Calculated properties

ωB97M-V//ωB97X-D3(BJ) predicts that gaseous LuI2⁻ (anion of: lutetium diiodide) has a lowest-energy spin multiplicity of 1.